Simulation summary

1. θ-Al2O3, interstitial hydrogen, total spin moment of 1 μB in the 0 charge state and 0 μB in the -1 charge state: HSE06 + one-dimensional multiphonon theory (remark: one charge is never the lowest (negative U); near or past the s-wave limit, so it only shows fast capture; such values missed their lab check badly, and real capture can be far faster) σp (direct multiphonon, 300 K, q = -1) 1.9e-14 cm², σp (direct multiphonon, 150 K, q = -1) 3.3e-14 cm², σp (direct multiphonon, 450 K, q = -1) 1.7e-14 cm², direct multiphonon hole capture coefficient at room temperature for the defect in charge state -1 8.6e-08 cm³/s, activation energy of the hole capture cross section near 300 K for charge state -1 -0.01 eV
2. 3C-SiC, interstitial cobalt, net charge: +1, number of unpaired electrons: 2: HSE06 (remark: from a small supercell, whose images affect the defect strongly) on-site force constant of Co along the softest direction 17.8 eV/Å², middle eigenvalue of the on-site force-constant matrix of Co 20.0 eV/Å², on-site force constant of Co along the stiffest direction 20.0 eV/Å²
3. product adduct in the gas-phase ligand-exchange reaction of RuH(O)F3 with SiH4 to give RuH2(O)F2 and SiH3F, multiplicity: singlet: ωB97X-D3(BJ) interatomic distance R(Ru-F) for the bond cleaved during the reaction 2.94 Å, Mayer bond index of the Ru-F bond that the reaction cleaves 0.05, interatomic distance R(Si-H) for the bond cleaved during the reaction 3.72 Å, Mayer bond index of the Si-H bond that the reaction cleaves 0.00, r(Ru–H) for the bond made in the reaction 1.57 Å, MBO of the Ru–H bond that forms in the reaction 0.88
4. CH3NC(CH3)NCH2O(ads) → CH3NC(CH3)NCH2(ads) + O(ads) on the Cu(111) surface: harmonic transition-state theory on r2SCAN+rVV10//rev-vdW-DF2 (remark: the same calculation in rev-vdW-DF2 missed its lab check on barriers) base-10 logarithm of the forward reaction rate constant in s⁻¹ at 200 °C 2.2, base-10 logarithm of the forward reaction rate constant in s⁻¹ at 300 °C 4.0, base-10 logarithm of the forward reaction rate constant in s⁻¹ at 400 °C 5.4, log10 of the site-normalized backward rate constant in s⁻¹ at unit coverages, 300 °C 8.7
5. initially bare Al(111), then modified (added F: 10.9 per nm²), recoil ejection of AlF from the surface, kick along the outward normal to the group AlF as a whole with ligands that it shared with its neighbours, which has 6 Al-Al and 1 F-Al bonds to the surface and whose Al lies 4.28 Å below the highest atom, 0.83 nm² cell at 0 K, one trajectory after a recoil of 4.375 eV: r2SCAN molecular dynamics sum of the sphere-projected local magnetic moments on the AlF at 220.71 fs 0.00 Bohr magnetons, sum of the sphere-projected local magnetic moments on the AlF at 282.82 fs 0.00 Bohr magnetons, sum of the sphere-projected local magnetic moments on the AlF at 351.47 fs 0.00 Bohr magnetons, sum of the sphere-projected local magnetic moments on the AlF at 429.93 fs 0.00 Bohr magnetons
6. MoTe2 (2H polytype, P63/mmc) containing 5.4×10²⁰ Nb atoms per cm³ on 4.17% of its Mo lattice sites, layered bulk, neutral dopants in a periodic supercell, undoped r2SCAN+rVV10 lattice parameters, without SOC: r2SCAN on r2SCAN+rVV10 geometries (remark: the same calculation in HSE06 missed its lab check) optical effective mass of the undoped host at the same hole concentration in the rigid-band approximation 1.25 mₑ, unscreened plasmon energy of the undoped host at matched hole density in the rigid-band approximation (RBA) 0.774 eV
7. alpha-AlF3 (01-12), 6-fold coordinated site, ligand transfer F* + AlCl(CH3)2 → CH3* + AlFCl(CH3), which hands CH3 to a top Al atom (originally bonded to 6 F; already with 1 CH3 in place of as many F), 1.92 nm^2 surface supercell: r2SCAN+rVV10 (remark: not checked against measurements) E_ads before reaction (negative = bound) -2.18 eV, energy of the adsorbed product state with respect to the separated reactants -0.53 eV, reaction energy with the surface in its lowest-energy configuration found, separated reactants to separated products 1.18 eV
8. zincblende BN, hydrogen–hydrogen complex (H_i–H_i), charge +1, spin 1/2, about C3v symmetry, nucleus: H with 1 N at 0.98 Å and 1 B at 1.42 Å, part of the defect, 2.73 Å from the atom with the most spin: DD-PBE0 on HSE06 geometries (remark: this charge is never the stable one) ¹H Fermi contact coupling -9.98 MHz, electron–nuclear dipolar coupling A_dip of ¹H (A∥ = A_iso + 2A_dip) 11.1 MHz, net spin within the atom's Voronoi cell 0.015 electrons